Computed values

Crystal, System, Method, Remark, Result
"HCl/hydroxylated β-Ga2O3(010) (HCl coverage 4.4 nm⁻², initial terminal OH 5.8 nm⁻², initial bridging OH 5.8 nm⁻²)", 1.37 nm² cell, r²SCAN+rVV10, -, "change in the vacuum level from the unmodified surface, with potentials aligned deep in the slab 1.17 eV"
amorphous solid Al3Ta, melt-quenched, GGA-PBEsol, a learned potential made the glass, typical Ta–Ta nearest-neighbor distance 2.84 Å; typical distance from Ta to its nearest Al neighbor 2.69 Å; typical Al–Al nearest-neighbor distance 2.63 Å